Calculated properties

Q: What does transition-state theory on optB88-vdW//r2SCAN+rVV10 give for the reaction [C5H13O2Si]* + Ru(chd)(CO)3 → [C5H13O2Si]Ru(chd)(CO)2* + CO (Ru(chd)(CO)3 = tricarbonyl(1,3-cyclohexadiene)ruthenium) at a full inhibitor layer of trimethoxy(propyl)silane (bound by Si(nPr)(OMe)3 + H* → SiC5H13O2* + CH4O; 2.8 per nm²), less one molecule per cell, on amorphous SiO2 film surface with an areal OH density of 4.1/nm² (1.45 nm² cell, gas at 10 Pa) (remark: not checked against measurements; an unconfirmed saddle; one patch of a glass that a learned potential made; the slab has a lower form; with estimated vibrations)?
A: The log10 of the first-order rate constant for reaction of the adsorbed species, in s⁻¹, at 250 °C is -5.3.

Q: What does transition-state theory on optB88-vdW//r2SCAN+rVV10 give for the reaction MoCl5 → MoCl4* + Cl* at a full inhibitor layer of (dimethylamino)dimethyl(octyl)silane (bound by SiMe2(nOct)(NMe2) + H* → SiC10H23* + C2H7N; 2.7 per nm²), less one molecule per cell, on amorphous Al2O3 film surface with an areal OH density of 7.2/nm² (1.11 nm² cell, gas at 10 Pa) (remark: not checked against measurements; energies may be too low, as the slab itself rearranged; from a constrained structure, not a true saddle; one patch of a glass that a learned potential made; the slab has a lower form; the top may be a constrained point on the way into the layer; with estimated vibrations)?
A: The log10 of the first-order rate constant for reaction of the adsorbed species, in s⁻¹, at 400 °C is 9.5.

Q: What does transition-state theory on rev-vdW-DF2//r2SCAN+rVV10 give for the reaction MoCl5 → MoCl4* + Cl* at a full inhibitor layer of butylphosphonic acid (bound by BuPO3H2 → PC4H10O3* + ½ H2; 5.7 per nm²) on bare Ru(0001) slab (1.57 nm² cell, gas at 10 Pa) (remark: not checked against measurements; each molecule is taken to wait as the bound ion; from a constrained structure, not a true saddle; the adsorbed precursor is ionized, so this holds only at about one per cell; the inhibitors move aside, over an unknown barrier; the reference layer relaxed to a lower form; with estimated vibrations)?
A: The log10 of the first-order rate constant for reaction of the adsorbed species, in s⁻¹, at 400 °C is -33.4.

Task: estimate the transition-state theory on rev-vdW-DF2//r2SCAN+rVV10 result for the reaction [C2H3O2]* + MoO2(acac)2 → acac* + [C2H3O2]MoO2(acac) (MoO2(acac)2 = bis(acetylacetonato)dioxomolybdenum) at a full inhibitor layer of acetic acid (bound by AcOH + NH2* → C2H3O2* + NH3; 4.3 per nm²) on amorphous Si3N4 with 4.3 NH2 and 4.3 NH per 100 Å² of surface (1.16 nm² cell, gas at 10 Pa) (remark: not checked against measurements; a higher saddle may lie on the way; from a constrained structure, not a true saddle; its edge-sharing tetrahedra may be unusually reactive; one patch of a glass that a learned potential made; the slab has a lower form; with estimated vibrations).
Answer: log10 of the first-order rate constant for reaction of the adsorbed species, in s⁻¹, at 250 °C -17.9